Computed values

Crystal & Case & Functional & Remark & ⁷¹Ga NMR quadrupolar coupling parameter C_Q [MHz] \\
\hline
a-InGaZnO$_{4}$ at a low density of 5.53 g/cm³ & Ga atom (bonded to 4 O; 3.41 Å from the defect) at interstitial H (charge -1; as a hydroxyl; nearest metals In at 2.6 Å, Ga at 2.6 Å, Ga at 3.1 Å, In at 3.3 Å and Ga at 3.4 Å) & LAK on r²SCAN geometries & such values missed their lab check; a learned potential made the glass; metals trap two of the electrons, and in HSE06 such forms are almost never as stable as charge +1 & 15.9 \\